trigonal cesium silver gold antimonide (CsAgAuSb) [P3212]; HSE; theoretical band gap: 1.78 eV
orthorhombic Sc2PdPt2 intermetallic [Ama2]; r²SCAN; theoretical band gap: 0.00 eV
cubic Co7Pt intermetallic [Fm-3m]; r²SCAN; theoretical band gap: 0.00 eV
MoSeI [F-43m]; HSE; theoretical band gap: 1.76 eV
Rb2InAsCl6 [Fm-3m]; HSE; theoretical band gap: 0.22 eV
cubic Ca3 In2 O12 Si3 [Ia-3d]; r²SCAN; theoretical band gap: 4.58 eV
orthorhombic barium copper nickel sulfide (Ba2Cu2NiS4) [Fddd]; HSE; theoretical band gap: 0.00 eV
tetragonal cesium copper palladium chloride (Cs2CuPdCl5) [P4/mmm]; HSE; theoretical band gap: 0.91 eV
CuPt-ordered In0.5Al0.5P; HSE; theoretical band gap: 2.03 eV [experiment: In0.5Al0.5P (alloy, F-43m): smallest direct gap = 2.61 eV (film, 6e+17 carriers per cm³, p-type cladding layer in laser structure, photoreflectance)]
rhombohedral barium tantalum vanadium oxide (Ba8Ta3V3O23) [R3m]; HSE; theoretical band gap: 4.21 eV
rhombohedral rubidium silver bismuth selenide (RbAgBi2Se4) [R-3m]; HSE; theoretical band gap: 1.10 eV
orthorhombic Hf1 O5 Te1 Zr2 [Pmmn]; HSE; theoretical band gap: 1.38 eV